Computed values

When gudmundite (FeSbS) is calculated with r²SCAN+rVV10, the net spin moment is 0.00 Bohr magnetons per atom.

When MgB₂O₄ (Pbcn, No. 60) is calculated with HSE06, the calculated minimum direct band gap is 7.34 eV, the density ρ is 2.63 g/cm3 and the E_hull (compound itself excluded from the hull) is 77 meV per atom.

We ran r²SCAN on a (0 1 0)-oriented Cu₂CdGeTe₃S surface (Cm, No. 8) (remark: on (010), next to Cd, Cu and Te) and found that its r2SCAN energy of H₂ fragments coadsorbed on neighboring sites is 0.48 eV.

When the (1 0 5) surface plane of TlAc₄Te₃ (thallium actinium telluride) (I4/mmm, No. 139) is calculated with r²SCAN+rVV10, the electron work function is 2.90 eV.

We ran r²SCAN on the (21-30) surface plane of ScPt₂B (scandium platinum boride) (P6₂22, No. 180) and found that its specific surface energy is 1.89 J/m².

We ran HSE06 on InNb3O9 (P21) and found that its volume is 12.3 Å^3/atom.

We ran HSE06 on In2TeS4 (I4/m) and found that its calculated band gap E_g is 2.39 eV.

We ran r²SCAN+rVV10 on Ni₈GaAs₂ (nickel gallium arsenide) (Immm, No. 71) and found that its volume is 11.5 Å^3/atom.

When the (114) surface of Sc4NiIr3 (I4/mmm) is calculated with r²SCAN, the molecular H₂O adsorption energy (DFT, r2SCAN) is -0.92 eV.

We ran r²SCAN+rVV10 on Ge5TeSe4 (Cm) and found that its net spin moment is 0.00 Bohr magnetons per atom.

When Al2SnO4 (Ama2) is calculated with HSE06, the net spin moment is 0.00 Bohr magnetons per atom.

When LiTi₄VO₈ (lithium titanium vanadium oxide) (C2/m, No. 12) (element: O, face: (1 1 1)) is calculated with r²SCAN+U, the formation energy of a surface O vacancy is 5.79 eV.